DFT results

At the optPBE-vdW level, the (11-20) surface of KVSe2 (P63/mmc) (8.7 Å film) (remark: doubtful: it includes the strain energy of another functional's geometry) shows a γ$_{surf}$ of 0.5 J m⁻².

At the DFT (r2SCAN) level, a neutral Zn vacancy in Zn2SnSe4 (P-42m) (28-atom cell, from the pure elements) shows a ΔE$_f$ of 3.2 eV.

At the r2SCAN+rVV10 level, iron substituting for cobalt (site 3 of 3) in IrCo$_7$Si$_8$ (R3) (on 1 of 14 sublattice sites) shows a mean density of states in a window of roughly ±0.4 eV centred on E$_F$ of 0.470 states/eV per atom.

At the DFT (PBEsol) level, Ba2SbAs3P2 (P1) shows a volume of 27 A^3/atom.

At the DFT (PBEsol) level, a neutral oxygen-site vacancy (next to 2 Al and 1 Fe) in FeAlO$_4$ (I4$_1$md) (36 atoms per supercell) (remark: not the ground state) shows a calculated highest occupied to lowest unoccupied eigenvalue gap of 0.000 eV.

At the hybrid DFT (HSE06) level, cobalt substituting for platinum (site 1 of 2) in Ti$_6$Pt$_7$Al$_{16}$ (Fm$\bar{3}$m) (on 1 of 7 sublattice sites) shows a substitution energy E$_{sub}$ of 2.0 eV.

At the DFT (r2SCAN) level, Ti5Ru (P4/mmm) shows a unit-cell edge length a of 3.047 Å, a cell parameter along the c axis of 10.57 Å, a ρ$_{calc}$ of 5.759 g/cc, a mean nearest-neighbor separation of 2.746 Å and a separation of the closest pair of atoms of 2.640 Å.

At the MACE-MPA-0 (machine-learned potential) level, Ba$_2$CuZn (R3m) (remark: without LO-TO splitting) shows a highest phonon wavenumber at q = 0 (without LO–TO splitting) of 121 cm⁻¹.

At the TASK level, BaPdZnAl (R3m) shows a calculated VBM–CBM gap of 0.0 eV.

According to rVV10, FeNb$_2$TeS$_5$ (Cm) has a ρ$_{calc}$ of 4.655 g/cc, a mean nearest-neighbor separation of 2.412 Å, a unit-cell edge length a of 12.67 Å, a lattice parameter b of 3.332 Å, a cell parameter along the c axis of 10.01 Å and a conventional unit cell angle β of 116.6 deg.

According to TM, PdNi$_3$Se$_6$ (R3) has a mean density of states in a window of roughly ±0.4 eV centred on E$_F$ of 0.579 states/eV per atom.

According to PBEsol+D3, ordered Cd$_{0.2}$Hg$_{0.8}$Te (I$\bar{4}$) has a C33 of 59.18 GPa, a C44 of 18.01 GPa and a ν$_{VRH}$ of 0.389.

According to DFT (LDA), BiSbSSe2 (P2/m) has a volume of 25 A^3/atom.

According to DFT (PBEsol), a (11$\bar{2}$0) slab of Nb$_3$CrAl$_2$C$_2$ (P3m1) (6.1-Å-thick slab) has a mean nearest-neighbor separation of 2.188 Å, a slab thickness between the outermost nuclei of 4.593 Å and a separation of the closest pair of atoms of 1.888 Å.

At the DFT (PBEsol) level, a neutral zinc-site vacancy (6-fold site) in MgZn$_2$WO$_6$ (R3) (40 atoms per supercell) shows a maximum site-projected spin moment of 0.164 Bohr magnetons.

At the DFT (PBEsol) level, a neutral hafnium-on-zinc antisite (site 1 of 4) in ordered Hf$_{0.25}$Ti$_{0.75}$Zn$_2$ (P3m1) (36 atoms per supercell) shows a mean radial shift ⟨Δr⟩ of the defect's first neighbours (negative if inward) of 0.115 Å and a max. displacement of host atoms of 0.150 Å.

According to mBEEF, antimony substituting for phosphorus in tetragonal H$_6$PNO$_4$ (on 1 of 4 sublattice sites) has a substitution energy E$_{sub}$ of 5.0 eV.

At the DFT (r2SCAN) level, Na2ZnSiSe4 (I-4) shows a reciprocal of the direction-averaged inverse hole effective mass of 0.572 mₑ.

At the PET-OMat-S (machine-learned potential) level, ZrTi3Co4Ge4 (Cm) shows a compression modulus of 139 GPa.

According to DFT (PBEsol), Hf substituting for La in La3Pt3Bi4 (I-43d) (16.7% Hf) has a unit-cell edge length a of 10.03 Å, a mean dopant-site bond length (CN = 12) of 3.262 Å and an atomic volume change ΔΩ/Ω$_0$ of -2.118 %.

At the DFT (r2SCAN) level, a neutral tin-on-titanium antisite in a sheet of ZrTiSnS$_6$ (36-atom supercell, elemental reference states) (remark: doubtful) shows a ΔE$_f$ of 3.0 eV.

According to vdW-DF-C09, a neutral lithium interstitial in LuF$_3$ (lutetium fluoride) (Pm$\bar{3}$m) (32 atoms per supercell) has a total magnetic moment per cell of 1 Bohr magnetons and a maximum site-projected spin moment of 0.122 Bohr magnetons.

At the PBEsol+DMFT level, VFe$_6$Ir (P4/mmm) shows a largest lasting magnetic moment of any d shell in the paramagnetic regime of 2.154 Bohr magnetons and a largest instantaneous d-electron local moment of 2.559 Bohr magnetons.

At the DFT (PBEsol) level, aluminum substituting for silicon (4-fold site) in CoPdGe$_2$Si$_2$ (R3m) (on 1 of 8 sublattice sites) shows a substitution energy E$_{sub}$ of -0.5 eV.